crystal & space group & system & functional & magnetic moment per atom [Bohr magnetons per atom] \\
\hline
rhombohedral Bi$_2$FeO$_6$Ru & R3, No. 146 & [1$\bar{1}$00]–[0001] shear strain: +2.25% & PBEsol & 0.39 \\
AsMn$_2$PS$_6$ & - & two-dimensional crystal & r2SCAN & 0.80 \\
Co2BeGa & Fm-3m & on the lattice of Co2MnGa & LDA & 0.00 \\
tetragonal CoNaO$_6$Ti$_2$ & P4mm, No. 99 & - & PBE+U & 0.20 \\